Relaxed structures from a DFT study of interstitial Ta in Al7BN8 (Cm)

They can include metastable forms and reference structures, such as a clean host or a free molecule. Learned potentials proposed many of the starting structures, and made any amorphous part.

A periodic cell (Al42B6N48Ta, net moment 1 μB), relaxed in DD-RSH-CAM:
97
Lattice="9.7657 0 0.0055 4.8829 -9.1373 0.0027 -0.0177 0 -10.5579" pbc="T T T"
Al 4.883 -3.025 -10.551
Al 9.746 -9.128 -10.456
Al 4.988 -6.063 -10.506
Al 9.765 -6.096 -10.548
N 12.869 -6.107 -10.52
Al 9.871 -3.058 -10.504
N 7.988 -3.015 -10.523
Al 5.106 -9.129 -10.369
N 7.856 -9.129 -10.414
N 13.023 -9.13 -10.209
Al 7.383 -7.58 -9.58
N 10.355 -7.601 -9.615
N 5.543 -7.541 -9.568
Al 2.491 -4.597 -9.639
N 10.377 -4.605 -9.629
N 5.494 -4.514 -9.631
Al 7.374 -4.525 -9.637
N 10.427 -1.579 -9.565
Al 2.501 -1.542 -9.583
N 5.474 -1.517 -9.619
Al 12.255 -7.575 -9.548
Al 7.373 -1.548 -9.55
Al 4.953 -4.562 -7.86
Al 9.837 -4.558 -7.857
N 7.929 -7.726 -7.751
Al 4.948 -7.568 -7.823
Al 9.838 -7.617 -7.822
N 3.039 -4.684 -7.807
N 7.924 -4.438 -7.804
Al 9.831 -1.551 -7.82
Al 4.956 -1.502 -7.825
N 3.048 -1.395 -7.753
N 12.794 -7.441 -7.72
N 7.911 -1.68 -7.723
N 5.698 -9.128 -7.019
B 7.344 -9.129 -6.992
N 10.437 -9.128 -6.97
N 5.54 -6.056 -6.977
Al 7.376 -6.061 -6.976
N 10.588 -6.077 -7.01
B 12.225 -6.085 -6.97
Al 2.494 -3.061 -6.979
N 10.423 -3.064 -6.974
N 5.706 -3.041 -7.013
B 7.342 -3.037 -6.972
Al 12.271 -9.129 -6.941
N 7.886 -9.129 -5.407
N 12.718 -6.061 -5.411
N 7.835 -3.06 -5.414
Al 4.996 -9.129 -5.263
Al 9.773 -9.129 -5.259
Al 4.849 -6.077 -5.279
N 8.028 -6.054 -5.264
Al 9.897 -6.05 -5.273
N 3.146 -3.067 -5.267
Al 5.014 -3.07 -5.275
Al 9.732 -3.042 -5.276
N 12.878 -9.129 -5.196
Al 7.37 -7.56 -4.454
Al 2.488 -1.561 -4.456
N 5.538 -7.579 -4.441
N 10.343 -7.595 -4.355
Al 12.242 -7.596 -4.351
Al 7.365 -4.596 -4.351
Al 2.482 -4.524 -4.354
N 5.461 -1.524 -4.357
Al 7.36 -1.526 -4.353
N 10.422 -1.54 -4.438
N 5.481 -4.599 -4.334
N 10.364 -4.521 -4.332
Al 9.596 -7.443 -2.674
N 13.107 -7.354 -2.694
N 8.228 -1.769 -2.696
Al 4.716 -1.674 -2.676
Al 5.239 -7.492 -2.631
N 7.719 -7.383 -2.561
Al 9.815 -4.573 -2.559
Al 4.933 -4.547 -2.561
N 2.837 -1.737 -2.563
Al 10.123 -1.628 -2.628
N 7.908 -4.723 -2.496
N 3.026 -4.398 -2.498
N 9.545 -9.126 -1.832
B 10.922 -9.126 -1.825
N 5.5 -9.128 -1.687
Al 7.509 -9.129 -1.68
Ta 12.854 -9.129 -1.726
N 10.41 -6.111 -1.73
N 5.734 -5.99 -1.67
B 7.309 -6.018 -1.718
Al 12.266 -6.031 -1.702
B 2.428 -3.104 -1.721
Al 7.384 -3.091 -1.706
N 10.619 -3.13 -1.669
N 5.529 -3.008 -1.732
N 7.898 -6.07 -0.109
N 3.016 -3.05 -0.111

A periodic cell (Al42B6N48Ta, charge -1), relaxed in DD-RSH-CAM with forces of up to 0.32 eV/Å left:
97
Lattice="9.7657 0 0.0055 4.8829 -9.1373 0.0027 -0.0177 0 -10.5579" pbc="T T T"
Al 7.372 -4.623 -9.855
Al 7.372 -1.466 -9.854
Al 7.352 -7.685 -9.657
N 5.47 -7.65 -9.658
N 10.353 -7.578 -9.656
Al 12.234 -7.542 -9.653
Al 2.473 -4.58 -9.73
N 5.489 -4.563 -9.707
N 10.381 -4.591 -9.739
Al 2.473 -1.509 -9.73
N 5.489 -1.527 -9.707
N 10.382 -1.499 -9.738
N 8.043 -4.788 -8.079
N 8.044 -1.3 -8.078
Al 4.835 -4.641 -7.962
Al 4.834 -1.451 -7.961
Al 4.936 -7.598 -7.887
Al 9.819 -7.631 -7.885
N 2.963 -4.712 -7.87
Al 9.934 -4.627 -7.947
Al 9.934 -1.464 -7.947
N 2.962 -1.375 -7.87
N 7.905 -7.807 -7.814
N 12.788 -7.419 -7.809
N 5.361 -3.046 -7.16
Ta 7.389 -3.046 -7.235
N 10.411 -3.046 -7.093
N 5.711 -9.106 -7.04
B 7.328 -9.128 -7.039
Al 12.27 -9.055 -6.999
Al 7.388 -6.171 -7.002
N 5.54 -6.075 -7.044
N 10.594 -6.122 -7.039
B 12.21 -6.099 -7.036
Al 2.516 -3.044 -7.023
N 5.54 -0.015 -7.044
N 12.758 -6.069 -5.455
N 2.993 -0.02 -5.46
B 7.727 -3.044 -5.352
Al 9.761 -9.133 -5.316
N 12.892 -9.074 -5.261
N 8.009 -6.151 -5.263
Al 4.878 -6.095 -5.318
Al 9.886 -6.09 -5.291
N 3.14 -3.045 -5.29
Al 5.083 -3.046 -5.291
Al 9.798 -3.046 -5.283
Al 0.12 0 -5.296
N 5.503 -7.593 -4.403
Al 7.379 -7.647 -4.394
N 10.385 -7.635 -4.4
Al 12.26 -7.58 -4.392
N 5.456 -4.628 -4.356
N 10.425 -4.576 -4.411
Al 2.517 -4.529 -4.407
Al 2.517 -1.56 -4.407
N 5.455 -1.462 -4.358
N 10.423 -1.514 -4.41
Al 7.329 -4.776 -4.203
Al 7.329 -1.314 -4.204
N 8.084 -3.045 -3.941
Al 9.78 -4.585 -2.657
Al 9.781 -1.506 -2.655
Al 4.945 -7.628 -2.625
N 7.92 -7.579 -2.566
Al 9.828 -7.601 -2.622
N 12.802 -7.647 -2.564
Al 4.944 -4.572 -2.587
Al 4.943 -1.519 -2.588
N 3.031 -4.413 -2.546
N 3.03 -1.675 -2.547
N 7.887 -4.941 -2.409
N 7.888 -1.149 -2.41
Al 7.43 -3.045 -1.957
N 10.565 -9.094 -1.751
N 5.681 -6.135 -1.753
N 10.421 -6.085 -1.767
B 2.45 -3.045 -1.8
N 5.574 -3.045 -1.784
N 10.564 -3.046 -1.809
N 0.656 -0.005 -1.772
B 12.236 -9.047 -1.712
B 7.352 -6.18 -1.713
Al 12.251 -6.052 -1.74
Al 2.486 -0.037 -1.745
N 12.746 -9.023 -0.167
N 7.863 -6.204 -0.17
N 3.007 -3.045 -0.175
Al 4.876 -9.123 -0.063
Al 9.758 -6.104 -0.06
Al 4.914 -3.045 -0.068
N 7.997 -3.045 -0.094
Al 9.88 -3.045 -0.064
Al 9.877 -9.107 -0.025
Al 4.993 -6.121 -0.026
N 12.891 -6.077 -0.01
N 3.126 -0.014 -0.016

A periodic cell (Al42B6N48Ta, charge -2, net moment 1 μB), relaxed in DD-RSH-CAM with forces of up to 0.24 eV/Å left:
97
Lattice="9.7657 0 0.0055 4.8829 -9.1373 0.0027 -0.0177 0 -10.5579" pbc="T T T"
Al 7.362 -4.552 -9.8
Al 7.363 -1.537 -9.801
N 5.46 -7.659 -9.66
Al 7.344 -7.669 -9.66
N 10.343 -7.569 -9.657
Al 12.227 -7.558 -9.657
Al 2.481 -4.585 -9.729
N 5.463 -4.572 -9.718
N 10.393 -4.587 -9.742
Al 2.481 -1.505 -9.729
N 5.463 -1.518 -9.718
N 10.393 -1.504 -9.743
N 8.076 -4.824 -8.066
N 8.077 -1.264 -8.067
Al 4.845 -4.631 -7.964
Al 9.946 -4.63 -7.95
Al 4.844 -1.46 -7.963
Al 9.946 -1.461 -7.951
Al 4.934 -7.6 -7.888
Al 9.817 -7.629 -7.886
N 2.971 -4.716 -7.869
N 2.97 -1.372 -7.869
N 7.905 -7.812 -7.815
N 12.788 -7.414 -7.811
Ta 7.4 -3.043 -7.237
N 5.35 -3.046 -7.148
N 10.437 -3.045 -7.107
N 5.721 -9.104 -7.04
B 7.333 -9.128 -7.041
Al 12.278 -9.051 -6.997
Al 7.396 -6.175 -7
N 5.544 -6.076 -7.046
N 10.604 -6.125 -7.038
B 12.216 -6.099 -7.038
Al 2.536 -3.045 -7.023
N 5.544 -0.014 -7.046
N 12.762 -6.067 -5.455
N 2.997 -0.022 -5.46
Al 9.761 -9.131 -5.316
N 12.895 -9.056 -5.259
N 8.012 -6.171 -5.262
Al 4.879 -6.097 -5.319
Al 9.886 -6.088 -5.294
N 3.149 -3.045 -5.285
Al 5.11 -3.045 -5.286
B 7.757 -3.045 -5.316
Al 9.806 -3.046 -5.305
Al 0.12 -0.002 -5.299
Al 7.377 -7.654 -4.388
N 5.502 -7.596 -4.401
N 10.384 -7.631 -4.399
Al 12.258 -7.573 -4.386
N 5.449 -4.638 -4.351
N 10.432 -4.577 -4.415
Al 2.524 -4.528 -4.405
Al 2.523 -1.561 -4.405
N 5.449 -1.452 -4.352
N 10.43 -1.513 -4.415
Al 7.332 -4.769 -4.228
Al 7.332 -1.322 -4.229
N 8.105 -3.046 -3.874
Al 9.752 -4.572 -2.67
Al 9.753 -1.519 -2.669
Al 4.934 -7.634 -2.624
N 7.913 -7.598 -2.565
Al 9.817 -7.594 -2.621
N 12.795 -7.629 -2.562
Al 4.948 -4.576 -2.583
Al 4.947 -1.514 -2.584
N 3.035 -4.415 -2.543
N 3.033 -1.675 -2.543
N 7.868 -4.969 -2.427
N 7.868 -1.121 -2.427
Al 7.436 -3.044 -1.98
N 10.553 -9.083 -1.751
N 5.67 -6.145 -1.753
N 10.405 -6.073 -1.769
B 2.448 -3.045 -1.804
N 5.574 -3.045 -1.784
N 10.58 -3.046 -1.822
N 0.64 -0.016 -1.774
B 12.221 -9.048 -1.704
B 7.337 -6.178 -1.705
Al 12.238 -6.044 -1.737
Al 2.473 -0.045 -1.743
N 12.726 -9.05 -0.156
N 7.843 -6.176 -0.159
N 3.005 -3.045 -0.179
N 8.03 -3.045 -0.161
Al 9.736 -6.088 -0.058
Al 4.908 -3.045 -0.068
Al 9.895 -3.046 -0.081
Al 9.737 -0.003 -0.059
Al 9.872 -9.101 -0.026
Al 4.989 -6.127 -0.028
N 12.883 -6.088 -0.011
N 3.117 -0.003 -0.016

A periodic cell (Al42B6N48Ta, charge -3, net moment 2 μB), relaxed in DD-RSH-CAM with forces of up to 0.29 eV/Å left:
97
Lattice="9.7657 0 0.0055 4.8829 -9.1373 0.0027 -0.0177 0 -10.5579" pbc="T T T"
N 3.152 -0.002 -10.55
N 12.918 -6.09 -10.546
N 8.029 -3.047 -10.54
N 10.484 -4.586 -9.751
N 5.487 -4.584 -9.676
Al 7.387 -4.574 -9.661
Al 2.565 -4.513 -9.686
Al 2.563 -1.579 -9.684
N 5.487 -1.509 -9.678
Al 7.387 -1.516 -9.669
N 10.486 -1.509 -9.749
N 5.495 -7.661 -9.639
Al 7.385 -7.662 -9.637
N 10.379 -7.571 -9.638
Al 12.269 -7.569 -9.634
N 8.302 -4.867 -8.078
N 8.297 -1.211 -8.101
Al 4.926 -7.626 -7.86
Al 9.817 -7.605 -7.858
Al 4.79 -4.695 -7.945
Al 10.151 -4.676 -7.932
Al 4.787 -1.391 -7.947
Al 10.137 -1.418 -7.929
N 7.917 -7.724 -7.789
N 12.794 -7.503 -7.784
N 2.903 -4.909 -7.808
N 2.9 -1.178 -7.808
Al 2.693 -3.044 -7.093
N 4.661 -3.042 -7.133
B 6.091 -3.038 -7.102
N 10.419 -9.13 -7.03
N 5.759 -9.042 -6.971
B 7.345 -9.037 -7.032
N 10.643 -6.188 -6.967
B 12.23 -6.191 -7.024
N 5.537 -6.1 -7.033
Al 7.396 -6.064 -7.016
N 10.46 -3.051 -7.022
Ta 8.003 -3.05 -7.019
Al 7.398 -0.042 -7.013
N 7.926 -9.097 -5.382
N 12.807 -6.128 -5.386
Al 5.013 -9.129 -5.269
N 12.902 -9.134 -5.251
Al 4.916 -6.092 -5.299
N 8.017 -6.086 -5.257
Al 9.898 -6.099 -5.265
Al 4.917 -0.002 -5.299
N 3.023 -3.045 -5.197
Al 4.931 -3.045 -5.241
Al 9.993 -3.041 -5.153
N 8.193 -3.058 -4.793
N 5.526 -7.581 -4.365
Al 7.404 -7.585 -4.372
N 10.406 -7.646 -4.363
Al 12.286 -7.641 -4.37
Al 2.545 -4.589 -4.374
N 5.494 -4.588 -4.356
Al 2.546 -1.5 -4.373
N 5.495 -1.505 -4.358
Al 7.393 -4.604 -4.323
N 10.475 -4.632 -4.333
Al 7.398 -1.498 -4.346
N 10.474 -1.458 -4.331
Al 4.979 -7.624 -2.599
Al 9.862 -7.606 -2.596
Al 4.984 -4.563 -2.577
Al 9.849 -4.6 -2.601
Al 4.987 -1.53 -2.579
Al 9.846 -1.492 -2.599
N 12.832 -7.721 -2.533
N 7.95 -7.504 -2.533
N 7.93 -4.767 -2.471
N 3.081 -4.461 -2.549
N 3.082 -1.632 -2.547
N 7.929 -1.325 -2.478
B 2.513 -3.044 -1.795
N 10.595 -3.045 -1.802
N 5.569 -9.124 -1.727
N 10.61 -9.123 -1.75
B 12.265 -9.13 -1.712
N 5.729 -6.107 -1.75
B 7.382 -6.1 -1.71
N 10.452 -6.105 -1.726
Al 12.292 -6.085 -1.705
N 5.595 -3.046 -1.731
Al 7.432 -3.045 -1.724
Al 2.526 -0.007 -1.71
N 3.043 -3.046 -0.327
N 12.759 -9.105 -0.172
N 7.877 -6.125 -0.166
Al 9.917 -9.105 -0.009
Al 5.034 -6.126 -0.009
Al 9.781 -6.077 -0.01
Al 4.906 -3.047 -0.01
Al 9.947 -3.046 -0.018
Al 0.014 -0.019 -0.013

A periodic cell (Al42B6N48Ta, atomic moments summing to 0.6 μB), relaxed in r2SCAN with forces of up to 0.19 eV/Å left:
97
Lattice="9.7657 0 0.0055 4.8829 -9.1373 0.0027 -0.0177 0 -10.5579" pbc="T T T"
N 8.019 -9.097 -10.542
N 12.903 -6.114 -10.54
Al 4.885 -3.037 -10.542
N 7.985 -3.038 -10.479
Al 9.866 -3.038 -10.541
Al 2.482 -4.605 -9.734
N 10.412 -4.586 -9.717
Al 2.481 -1.47 -9.734
N 10.411 -1.489 -9.718
N 5.472 -7.645 -9.612
Al 7.355 -7.639 -9.627
N 10.356 -7.566 -9.609
Al 12.239 -7.572 -9.625
N 5.456 -4.57 -9.641
Al 7.351 -4.572 -9.633
N 5.455 -1.504 -9.641
Al 7.35 -1.504 -9.634
N 8.22 -4.815 -7.977
Al 4.711 -4.716 -7.959
Al 4.709 -1.355 -7.96
N 8.217 -1.26 -7.978
Al 10.122 -4.671 -7.904
Al 10.121 -1.405 -7.905
N 7.899 -7.763 -7.776
Al 4.921 -7.593 -7.84
Al 9.803 -7.62 -7.838
N 12.783 -7.448 -7.772
N 2.825 -4.781 -7.845
N 2.824 -1.292 -7.847
N 4.637 -3.035 -7.123
B 6.028 -3.034 -7.105
B 7.298 -9.061 -6.994
Al 12.256 -9.078 -6.98
B 12.182 -6.151 -6.991
N 5.519 -6.053 -7.012
Al 7.374 -6.134 -6.984
Al 2.619 -3.036 -6.963
Ta 7.961 -3.037 -7.004
N 10.385 -3.037 -6.961
N 5.518 -0.021 -7.012
N 5.718 -9.035 -6.945
N 10.603 -6.179 -6.943
N 7.89 -9.115 -5.385
N 12.774 -6.096 -5.383
Al 4.894 -6.069 -5.271
Al 4.893 -0.005 -5.271
Al 4.991 -9.108 -5.225
N 7.993 -6.06 -5.242
Al 9.874 -6.104 -5.222
Al 4.88 -3.037 -5.192
N 7.992 -0.016 -5.241
N 2.984 -3.038 -5.136
Al 10.005 -3.038 -5.09
N 8.151 -3.038 -4.927
N 5.503 -7.56 -4.352
Al 7.382 -7.572 -4.357
Al 12.264 -7.64 -4.354
N 10.385 -7.653 -4.349
Al 2.513 -4.589 -4.303
N 5.485 -4.564 -4.34
Al 7.38 -4.593 -4.269
N 10.437 -4.627 -4.286
Al 2.513 -1.486 -4.304
N 5.483 -1.51 -4.34
Al 7.379 -1.483 -4.269
N 10.436 -1.448 -4.286
Al 4.959 -7.608 -2.581
Al 9.843 -7.604 -2.578
N 12.814 -7.727 -2.525
N 7.933 -7.486 -2.527
Al 9.839 -4.596 -2.541
Al 4.964 -4.55 -2.549
N 3.058 -4.444 -2.475
N 3.056 -1.631 -2.476
Al 4.963 -1.525 -2.549
Al 9.839 -1.478 -2.541
N 7.922 -4.723 -2.445
N 7.923 -1.352 -2.445
N 5.548 -9.101 -1.698
Al 7.386 -9.106 -1.698
N 10.594 -9.123 -1.733
B 12.232 -9.128 -1.691
N 5.712 -6.089 -1.736
B 7.35 -6.084 -1.693
N 10.431 -6.11 -1.695
Al 12.27 -6.106 -1.695
B 2.469 -3.038 -1.716
N 5.563 -3.037 -1.697
Al 7.399 -3.037 -1.669
N 10.587 -3.037 -1.739
N 12.728 -9.106 -0.127
N 7.846 -6.107 -0.13
N 3.015 -3.038 -0.127
Al 9.904 -9.095 0.005
Al 14.625 -9.123 0.008
Al 5.022 -6.117 0.003
Al 9.742 -6.089 0.005
